DFT results

## Cu3Au-type HfIr3
rSCAN results
density of states within about 0.2 eV of the Fermi level: 0.662 states/eV per atom
mean Fermi velocity: 5.068 10⁵ m/s

## InAl2PSb2 (Cm)
DFT-r2SCAN results
mean distance from the P site to its 3 nearest neighbours: 2.432 Å

## BaZn2Si (Cmcm)
BEEF-vdW results
formation energy: -0.22 eV/atom

## C34H42N6NiS4 (P-1), at 2 GPa
r²SCAN+D3(BJ) results
lowest optical phonon at the zone centre (negative if imaginary): 34.83 cm⁻¹

## Sb2SSeTe (C2/m), -2% equibiaxial strain in (100)
PBEsol+D3 results
volume: 26.1 Å³/atom

## Sc2Rh4Ag2B (I4/mmm), on the lattice of Sc2Rh4Cu2B
DFT-r2SCAN results
mean distance to the nearest neighbour: 2.187 Å
mean distance from the Ag site to its first shell of neighbours: 2.057 Å

## MgBeZn2Se4 (I-42m)
DFT-PBEsol results
elastic constant C13: 51.36 GPa
elastic constant C33: 79.65 GPa
elastic constant C44: 38.33 GPa
Poisson's ratio (Hill average): 0.308
longitudinal speed of sound in a polycrystal: 4.680 km/s
transverse speed of sound in a polycrystal: 2.465 km/s

## Mg2SnS4 (I-42m)
DFT-HSE06 results
volume: 25.5 Å³/atom

## TiWCo9Cu (R3m), uniaxial [1-100] strain of +1.5%
PET-OMat-S (machine-learned potential) results
energy relative to the unstrained cell: 1.883 meV/atom
uniaxial stress, positive in tension: 3.454 GPa

## Np3Te4 (I-43d)
DFT-r2SCAN results
largest spin moment on one atom: 4.038 μB

## Pb3Hg2Sn3S8 (Cm)
PET-OMAD-S (machine-learned potential) results
formation energy: -0.40 eV/atom

## K2NaYCl6 (R-3), -1.5% equibiaxial strain in (0001)
DFT-PBEsol results
onset of strong absorption (10 per μm): 5.431 eV
reflectance at 589 nm: 7.856 %
refractive index at 589 nm: 1.779
extinction coefficient at 589 nm: 0.000
refractive index at 193 nm: 1.523
extinction coefficient at 193 nm: 0.482